{"formula": "Na₂TlSbSe₄", "sg": "I4̄2m, tetragonal", "xc": "LDA", "remark": "doubtful", "hole effective mass (harmonic mean over directions) [mₑ]": 0.826}
{"formula": "Pb₂CdSnS₄", "sg": "R3m, rhombohedral", "xc": "OFR2", "hole effective mass (harmonic mean over directions) [mₑ]": 0.303}
{"formula": "Cs₂Rb₂OAt₂", "sg": "I4/mmm, tetragonal", "xc": "r²SCAN+D3(BJ)", "remark": "doubtful", "hole effective mass (harmonic mean over directions) [mₑ]": 1.576}
{"formula": "ScBi₂InO₆", "sg": "R3, rhombohedral", "xc": "r²SCAN", "hole effective mass (harmonic mean over directions) [mₑ]": 3.104, "G_Hill [GPa]": 36.60, "Hill Young's modulus E_H [GPa]": 96.15, "c11 [GPa]": 175.6, "c12 [GPa]": 97.46, "c13 [GPa]": 36.58}
{"formula": "YAgGe2S4", "sg": "P2/m", "xc": "WC", "hole effective mass (harmonic mean over directions) [mₑ]": 0.255}
{"formula": "Ag2InScO4", "sg": "P-3m1", "xc": "mTASK", "remark": "doubtful", "hole effective mass (harmonic mean over directions) [mₑ]": 0.792}
{"formula": "Cd2AsP3", "sg": "C2", "xc": "r²SCAN", "hole effective mass (harmonic mean over directions) [mₑ]": 0.617, "highest zone-center phonon frequency of the computed cell [cm-1]": 443.8, "energy relative to the composition-weighted average of CdAs₂ and CdP₂ in their I4122 forms [meV/atom]": 11.58}
{"formula": "BeMg3Se4", "sg": "I-42m", "xc": "TASK", "hole effective mass (harmonic mean over directions) [mₑ]": 0.624}
{"formula": "Mg₂Cd₂Zn₂SeS₅", "sg": "P1, triclinic", "xc": "r²SCAN", "hole effective mass (harmonic mean over directions) [mₑ]": 0.479, "highest zone-center phonon frequency of the computed cell [cm-1]": 352.6, "energy relative to the composition-weighted average of MgCdZnSe₃ and MgCdZnS₃ in their Cm forms [meV/atom]": -0.449}
{"formula": "CaAgInSe₃", "sg": "Cm, monoclinic", "xc": "LDA", "remark": "doubtful: the gap is so narrow that the bands may be inverted", "hole effective mass (harmonic mean over directions) [mₑ]": 0.746}
{"formula": "TeAsI", "sg": "P3m1, trigonal", "xc": "rVV10", "hole effective mass (harmonic mean over directions) [mₑ]": 0.401, "G_Hill [GPa]": 15.96, "Hill Young's modulus E_H [GPa]": 40.35, "c11 [GPa]": 65.12, "c12 [GPa]": 18.30}
{"formula": "La2YCuO6", "sg": "P2/m", "xc": "AM05", "hole effective mass (harmonic mean over directions) [mₑ]": 2.391}
{"formula": "Na₂BaSiS₄", "sg": "I4̄2m, tetragonal", "xc": "vdW-DF-C09", "hole effective mass (harmonic mean over directions) [mₑ]": 1.224}
{"formula": "Cs₂TeS₂", "sg": "Cmc2₁, orthorhombic", "xc": "r²SCAN", "hole effective mass (harmonic mean over directions) [mₑ]": 4.912}
{"formula": "InScAlN₃", "sg": "C2/m, monoclinic", "xc": "PBEsol", "remark": "doubtful", "hole effective mass (harmonic mean over directions) [mₑ]": 0.545}
{"formula": "MgSiF₆", "sg": "Fm3̄m, cubic", "xc": "LDA", "remark": "doubtful", "hole effective mass (harmonic mean over directions) [mₑ]": 2.573}
{"formula": "Ca₂InO₃Cl", "sg": "P4/nmm, tetragonal", "xc": "PBEsol", "hole effective mass (harmonic mean over directions) [mₑ]": 0.862}
{"formula": "RbCaIrH₆", "sg": "F4̄3m, cubic", "xc": "N12", "remark": "doubtful", "hole effective mass (harmonic mean over directions) [mₑ]": 9.200}
{"formula": "AuCrSe₂", "sg": "R3m, rhombohedral", "xc": "HSE12s", "hole effective mass (harmonic mean over directions) [mₑ]": 0.310, "max. atomic spin moment m_s [μ_B]": 3.219}
{"formula": "Zn₂SCl₂", "sg": "P3̄m1, trigonal", "xc": "LDA", "hole effective mass (harmonic mean over directions) [mₑ]": 0.557}
{"formula": "Rb₂Na₂TiTe₄", "sg": "C222, orthorhombic", "xc": "r²SCAN", "hole effective mass (harmonic mean over directions) [mₑ]": 0.924}
{"formula": "MgCd2HgS4", "sg": "I-42m", "xc": "PBEsol", "hole effective mass (harmonic mean over directions) [mₑ]": 0.398, "G_Hill [GPa]": 17.18, "Hill Young's modulus E_H [GPa]": 47.05, "c11 [GPa]": 71.98, "c12 [GPa]": 53.27}
{"formula": "CdPb₂SSe₂", "sg": "Cmc2₁, orthorhombic", "xc": "r²SCAN", "remark": "doubtful: two programs disagree under PBEsol", "hole effective mass (harmonic mean over directions) [mₑ]": 0.339}
{"formula": "BaSrGa4O8", "sg": "P-31m", "xc": "r²SCAN", "remark": "doubtful", "hole effective mass (harmonic mean over directions) [mₑ]": 3.150}
{"formula": "AgInGa₄TeS₃Se₄", "sg": "Cm, monoclinic", "xc": "PBEsol", "hole effective mass (harmonic mean over directions) [mₑ]": 0.795, "G_Hill [GPa]": 17.80, "Hill Young's modulus E_H [GPa]": 46.36, "highest zone-center phonon frequency of the computed cell [cm-1]": 322.1, "energy relative to the composition-weighted average of AgInGa₄S₄Se₄ and AgInGa₄Te₄Se₄ in their P4̄2m forms [meV/atom]": -0.463, "Poisson's ratio (Voigt–Reuss–Hill average)": 0.302}
{"formula": "Ba₂CaF₆", "sg": "Immm, orthorhombic", "xc": "PBEsol", "remark": "doubtful", "hole effective mass (harmonic mean over directions) [mₑ]": 3.939}
{"formula": "RbKPtH₂", "sg": "R3m, rhombohedral", "xc": "r²SCAN", "remark": "doubtful", "hole effective mass (harmonic mean over directions) [mₑ]": 9.255}
{"formula": "LaPdSb", "sg": "F-43m", "xc": "r²SCAN+SOC", "hole effective mass (harmonic mean over directions) [mₑ]": 0.166}
{"formula": "B4PAs2Sb", "sg": "Pmm2", "xc": "GFN1-xTB (tight binding)", "hole effective mass (harmonic mean over directions) [mₑ]": 0.195, "G_Hill [GPa]": 114.3, "Hill Young's modulus E_H [GPa]": 273.1, "Poisson's ratio (Voigt–Reuss–Hill average)": 0.194, "empirical-model Hv [GPa]": 17.27}
{"formula": "Sr₂ScBiO₆", "sg": "R3̄, rhombohedral", "xc": "PBEsol", "hole effective mass (harmonic mean over directions) [mₑ]": 3.632}
{"formula": "La2OSe2", "sg": "Ibam", "xc": "r²SCAN", "hole effective mass (harmonic mean over directions) [mₑ]": 0.521}
{"formula": "Li2GeN2", "sg": "I4/mmm", "xc": "PBEsol", "hole effective mass (harmonic mean over directions) [mₑ]": 1.105, "c11 [GPa]": 63.74, "c12 [GPa]": 20.17, "c13 [GPa]": 36.53, "c33 [GPa]": 146.6}